Computed values

| Compound | Functional | Remark | Vacancy-mediated migration barrier of substitutional Re on W sites along [1-10], as an Re–vacancy pair [eV] | Vacancy-mediated migration barrier of substitutional Re on W sites along [11-1], as an Re–vacancy pair [eV] |
|---|---|---|---|---|
| grain boundary diffusion of Re in bcc W along the Σ3(112)[1-10] symmetric tilt boundary | r2SCAN meta-GGA | this method missed its lab check | 1.90 | 1.71 |